model 2 of the SiO2/Si(001) interface, Si atom (bonded to 3 O at 1.60 to 1.65 Å and 1 Si at 2.37 Å; bonded to the added O; 0.6 Å into the Si from the interface) at a regular Si-Si bond with added H and OH (charge 0; 0.6 Å into the Si from the interface) in a stack
functional: r2SCAN ΔSCF on HSE06 geometries
remark: atoms' shifts narrowly missed their lab check; one small model of the interface; the frozen core made Si's shifts 12% too large in test molecules
core-level Si 2p binding-energy shift (relative to the same atom without the defect): 0.65 eV